Simulation summary

Task: estimate the r2SCAN meta-GGA result for Ti2FeRh4AlB2 [P4/mbm, tetragonal].
Answer: calculated band gap 0.00 eV

Task: estimate the r2SCAN meta-GGA result for MnCoNi3Be2Si [P-4m2, tetragonal].
Answer: calculated band gap 0.00 eV

Q: What does r2SCAN meta-GGA give for ZrGe2N4 [R-3]?
A: The calculated band gap is 2.82 eV.

Q: What does r²SCAN+U give for CoWO3(BO3) [P21/m, monoclinic]?
A: The calculated band gap is 1.77 eV.

Q: What does r²SCAN+U give for Cu2MnFeIn2O8 [P21/m, monoclinic]?
A: The calculated band gap is 1.45 eV.

Q: What does r2SCAN meta-GGA give for Y2Ge [P-62m, hexagonal]?
A: The calculated band gap is 0.00 eV.

Q: What does DD-r²SCANH with spin-orbit coupling give for CaGeO3 perovskite [Pnma, orthorhombic]?
A: The calculated band gap is 5.01 eV.

Task: estimate the optB86b-vdW result for KCuTe [P63/mmc, hexagonal].
Answer: calculated band gap 0.68 eV